Computed values

| Compound | System | Functional | Remark | Reaction enthalpy at 298 K [eV] |
|---|---|---|---|---|
| the reaction Nb(CH3O)5(g) + 4 SiH3Cl(g) → NbSi2(s) + 2 SiCl2(g) + 5 CO(g) + 27/2 H2(g) | - | ωB97M(2) with measured sublimation enthalpies and rev-vdW-DF2's formation energy of the solid | the same calculation in ωB97M-V missed its lab check | 8.69 |
| reaction Ir(Me-amd)(CO)2(g) + SiH3CH3(g) → IrSi(s) + 3/2 CH3CHNCH3(g) + 1/2 CH2NH(g) + 2 CO(g) + 3/2 H2(g) | Me-amd: N,N'-dimethylacetamidinate | ωB97M-V with measured sublimation enthalpies and rev-vdW-DF2's formation energy of the solid | this method missed its lab check | 0.27 |